| formula | system | theory | remark | result |
|---|---|---|---|---|
| (010)-oriented 180° domain boundary in polar orthorhombic Hf₀.₅Zr₀.₅O₂, space group Pca2_1 | with the tetragonal pattern reversed and the polar layers in register, which is locally Pbca, cations ordered in planes that alternate along c | r²SCAN+rVV10 | not checked against measurements | γDW -30.5 mJ/m²; energy barrier for collective wall migration by one step (O remains in its cation tetrahedron) 561.8 mJ/m²; threshold electric field for barrierless motion of the entire domain wall at 0 K (O stays in its cation tetrahedron) 37 MV/cm; polarization step across the wall, oxygen staying in its cation tetrahedron 107.8 μC/cm²; expansion perpendicular to the domain wall -3 pm |
| 180° domain wall on the (101̄0) plane in wurtzite Al₀.₉₂₆Zn₀.₀₃₇Ti₀.₀₃₇N | zigzag-type IDB*, one random solid-solution snapshot, N = 216 sites | r²SCAN+rVV10 | not checked against measurements | γDW 237 mJ/m²; mean domain-wall motion barrier (rigid planar wall, one step) 490 mJ/m² |
| (100)-oriented 180° domain boundary in polar orthorhombic ZrO₂, space group Pca2_1 | tetragonal pattern retained, polar layers in registry, -3% biaxial strain perpendicular to the polar axis | HSE06 on r²SCAN+rVV10 geometries | not checked against measurements | γDW 228.6 mJ/m²; energy barrier for collective wall migration by one step (O remains in its cation tetrahedron) 43.9 mJ/m² |
| 180° domain wall on the (213̄0) plane in wurtzite GaP | IDB* structure, kink-kink separation 2.5 cells, kink-mediated wall motion using the existing kinks, ε_biax = +3% (⊥ polar axis) | HSE06 on r²SCAN+rVV10 geometries | not checked against measurements | γDW 215.7 mJ/m²; ΔE‡ for a one-step displacement of the whole domain wall, per wall area 170.9 mJ/m² |
| 180° domain wall on the (112̄0) plane in wurtzite BeO | IDB with armchair geometry | HSE06 on r²SCAN+rVV10 geometries | not checked against measurements | γDW 236.9 mJ/m²; ΔE‡ for a one-step displacement of the whole domain wall, per wall area 296.6 mJ/m² |
| the 180° domain wall on (10-10) in wurtzite Al0.574Sc0.213Y0.213N | the zigzag inversion boundary IDB*, one random arrangement of 216 sites | PBEsol on r²SCAN+rVV10 geometries | not checked against measurements | γDW 162 mJ/m²; mean domain-wall motion barrier (rigid planar wall, one step) 212 mJ/m² |
| the 180° domain wall on (10-10) in wurtzite Ga0.500Sc0.500N | the zigzag inversion boundary IDB*, one random arrangement of 216 sites | HSE06 on r²SCAN+rVV10 geometries | not checked against measurements | γDW 164 mJ/m²; mean domain-wall motion barrier (rigid planar wall, one step) 163 mJ/m² |
| 180° domain wall on the (101̄0) plane in wurtzite Ga₀.₈₃₃B₀.₁₆₇N | zigzag-type IDB*, one random solid-solution snapshot, N = 216 sites | HSE06 on r²SCAN+rVV10 geometries | not checked against measurements | γDW 320 mJ/m²; mean domain-wall motion barrier (rigid planar wall, one step) 548 mJ/m² |
| 180° domain wall on the (112̄0) plane in wurtzite Al₀.₈₇₅B₀.₁₂₅N | armchair-type inversion domain boundary, one disorder realization with 240 sites | PBEsol on r²SCAN+rVV10 geometries | not checked against measurements | γDW 309 mJ/m²; mean domain-wall motion barrier (rigid planar wall, one step) 253 mJ/m² |
| (010)-oriented 180° domain boundary in polar orthorhombic HfO₂, space group Pca2_1 | Pbca-like wall (tetragonal pattern reversed, polar layers in register), -1% biaxial strain across the polar axis | LDA on r²SCAN+rVV10 geometries | not checked against measurements | γDW -56.5 mJ/m²; energy barrier for collective wall migration by one step (O remains in its cation tetrahedron) 529.4 mJ/m² |
| 180° domain wall on the (101̄0) plane in wurtzite Al₀.₅₈₃Ga₀.₄₁₇N | zigzag-type IDB*, one random solid-solution snapshot, N = 216 sites | LDA on r²SCAN+rVV10 geometries | not checked against measurements | γDW 304 mJ/m²; mean domain-wall motion barrier (rigid planar wall, one step) 552 mJ/m² |
| 180° domain wall on the (213̄0) plane in wurtzite SiC | kinked IDB*, kink spacing 2½ cells, migrating by kink motion | DFT-PBEsol | not checked against measurements | γDW 536.7 mJ/m²; ΔE‡ for a one-step displacement of the whole domain wall, per wall area 355.3 mJ/m²; change in polarization across the domain wall 381.6 μC/cm² |
| 180° domain wall on the (101̄0) plane in wurtzite MgSe | IDB* zigzag inversion domain boundary, +3% biaxial strain perpendicular to the c axis | DFT-r2SCAN | not checked against measurements | γDW 55.7 mJ/m²; ΔE‡ for a one-step displacement of the whole domain wall, per wall area 125.2 mJ/m²; change in polarization across the domain wall 89.7 μC/cm² |
| 180° domain wall on the (112̄0) plane in wurtzite AgI | IDB with armchair geometry | DFT-PBEsol | not checked against measurements | γDW 28.1 mJ/m²; ΔE‡ for a one-step displacement of the whole domain wall, per wall area 45.1 mJ/m²; change in polarization across the domain wall 44.3 μC/cm² |
| 180° domain wall on the (112̄0) plane in wurtzite BN | armchair 180° wall, a-lattice strained biaxially by +4%, ⊥ Ps | DFT-PBEsol | not checked against measurements | γDW 772.4 mJ/m²; change in polarization across the domain wall 401.8 μC/cm² |
| the 180° domain wall on (110) in tetragonal PbTiO3 | - | LDA on r²SCAN+rVV10 geometries | not checked against measurements | γDW 192.8 mJ/m² |
| the 180° domain wall on (10-10) in wurtzite AlN | the zigzag inversion boundary IDB*, at -3% biaxial strain across the polar axis | r²SCAN+rVV10 | not checked against measurements | γDW 292.6 mJ/m²; ΔE‡ for a one-step displacement of the whole domain wall, per wall area 737.1 mJ/m²; electric field that suppresses the barrier to collective motion of the entire domain wall at 0 K 36 MV/cm; change in polarization across the domain wall 299.5 μC/cm² |
| the 180° domain wall on (21-30) in wurtzite GaN | an IDB* with a kink every 2½ cells, whose step moves those kinks, at +1% biaxial strain across the polar axis | DFT-PBEsol | not checked against measurements | γDW 341.5 mJ/m²; ΔE‡ for a one-step displacement of the whole domain wall, per wall area 185.4 mJ/m²; change in polarization across the domain wall 260.1 μC/cm² |
| 180° domain wall on the (101̄0) plane in wurtzite Ga₀.₉₅₄B₀.₀₄₆N | zigzag-type IDB*, one random solid-solution snapshot, N = 216 sites | r²SCAN+rVV10 | not checked against measurements | γDW 335 mJ/m²; mean domain-wall motion barrier (rigid planar wall, one step) 563 mJ/m² |
| 180° domain wall on the (314̄0) plane in wurtzite MgTe | IDB* structure, kink-kink separation 3.5 cells, kink-mediated wall motion using the existing kinks, ε_biax = -3% (⊥ polar axis) | DFT-PBEsol | not checked against measurements | γDW 92.3 mJ/m²; ΔE‡ for a one-step displacement of the whole domain wall, per wall area 48.2 mJ/m²; change in polarization across the domain wall 95.7 μC/cm² |
| 180° domain wall on the (112̄0) plane in wurtzite ZnO | armchair 180° wall, a-lattice strained biaxially by +1%, ⊥ Ps | LDA on r²SCAN+rVV10 geometries | not checked against measurements | γDW 202.1 mJ/m²; ΔE‡ for a one-step displacement of the whole domain wall, per wall area 126.7 mJ/m² |
| 180° domain wall on the (101̄0) plane in wurtzite Al₀.₂₅₀In₀.₇₅₀N | zigzag-type IDB*, one random solid-solution snapshot, N = 216 sites | PBEsol on r²SCAN+rVV10 geometries | not checked against measurements | γDW 225 mJ/m²; mean domain-wall motion barrier (rigid planar wall, one step) 430 mJ/m² |
| 180° domain wall on the (213̄0) plane in wurtzite CdSe | IDB* structure, kink-kink separation 2.5 cells, kink-mediated wall motion using the existing kinks, ε_biax = +3% (⊥ polar axis) | DFT-PBEsol | not checked against measurements | γDW 79.4 mJ/m²; ΔE‡ for a one-step displacement of the whole domain wall, per wall area 49.4 mJ/m²; change in polarization across the domain wall 90.6 μC/cm² |
| 180° domain wall on the (101̄0) plane in wurtzite Al₀.₈₃₃Sc₀.₀₈₃B₀.₀₈₃N | zigzag-type IDB*, one random solid-solution snapshot, N = 216 sites | r²SCAN on r²SCAN+rVV10 geometries | not checked against measurements; the walls aren't all flat | γDW 239 mJ/m²; mean domain-wall motion barrier (rigid planar wall, one step) 506 mJ/m² |
| 180° domain wall on the (101̄0) plane in wurtzite Al₀.₅₀₀Mg₀.₂₅₀Hf₀.₂₅₀N | zigzag-type IDB*, one random solid-solution snapshot, N = 216 sites | r²SCAN on r²SCAN+rVV10 geometries | not checked against measurements | γDW 157 mJ/m²; mean domain-wall motion barrier (rigid planar wall, one step) 225 mJ/m² |
| 180° domain wall on the (100) plane in tetragonal PbTi₀.₈₃₃Zr₀.₁₆₇O₃ | a random 180-site arrangement, no configurational averaging | HSE06 on r²SCAN+rVV10 geometries | not checked against measurements; the walls aren't all flat | γDW 193 mJ/m² |
| 180° domain wall on the (101̄0) plane in wurtzite ZnS | IDB* zigzag inversion domain boundary, -2% biaxial strain perpendicular to the c axis | DFT-PBEsol | not checked against measurements | γDW 181.1 mJ/m²; ΔE‡ for a one-step displacement of the whole domain wall, per wall area 299.8 mJ/m²; change in polarization across the domain wall 136.3 μC/cm² |
| the 180° domain wall on (010) in polar orthorhombic (Pca21) Hf0.964Si0.036O2 | with the tetragonal pattern reversed and the polar layers in register, which is locally Pbca, one random arrangement of 168 sites | r²SCAN+rVV10 | not checked against measurements; a lower form on the path isn't counted | γDW -18 mJ/m² |
| the 180° domain wall on (21-30) in wurtzite CdS | an IDB* with a kink every 2½ cells, whose step moves those kinks, at +3% biaxial strain across the polar axis | DFT-PBEsol | not checked against measurements | γDW 90.2 mJ/m²; ΔE‡ for a one-step displacement of the whole domain wall, per wall area 47.9 mJ/m²; change in polarization across the domain wall 96.1 μC/cm² |
| the 180° domain wall on (110) in polar orthorhombic (Pca21) Hf0.75Zr0.25O2 | with the tetragonal pattern kept and the polar layers shifted by half a cell, cations ordered with one Zr in each 12-atom cell | r²SCAN+rVV10 | not checked against measurements; the cell's two walls differ | γDW 426.4 mJ/m²; energy barrier for collective wall migration by one step (O remains in its cation tetrahedron) 31.8 mJ/m²; threshold electric field for barrierless motion of the entire domain wall at 0 K (O stays in its cation tetrahedron) 2.1 MV/cm |
| 180° domain wall on the (213̄0) plane in wurtzite Al₀.₉₁₇B₀.₀₈₃N | IDB*, kink density 1 per 2.5 cells, wall displacement via kink migration, single random-alloy realization, 216 sites | PBEsol on r²SCAN+rVV10 geometries | not checked against measurements | γDW 278 mJ/m² |
| 180° domain wall on the (101̄0) plane in wurtzite Ga₀.₆₈₅Sc₀.₃₁₅N | zigzag-type IDB*, one random solid-solution snapshot, N = 216 sites | PBEsol on r²SCAN+rVV10 geometries | not checked against measurements | γDW 195 mJ/m²; mean domain-wall motion barrier (rigid planar wall, one step) 322 mJ/m² |